First-principles data

We ran r²SCAN ΔSCF on r²SCAN+rVV10 geometries on a surface Hf atom (bonded to 6 O, and to O of the adsorbate; 1.1 Å below the adsorbate-free surface's top heavy atom) beside intact adsorbed HCOOH on (001)-oriented monoclinic HfO2 after surface hydroxylation (7.6 × 10¹⁴ OH/cm² in bridging sites) (adsorbed at an areal density of 0.95/nm²) (remark: its lab check passed, but had no case like this; at best metastable, as a reacted form is lower; less sure for a transition metal in a compound) and found that its XPS chemical shift of Hf 4f7/2 from the substrate component is 0.10 eV, its initial-state component of the Hf 4f7/2 binding energy shift with respect to the substrate line is -0.11 eV and its Hf 4f7/2 XPS shift due to final-state effects, measured from the substrate's own peak is 0.21 eV.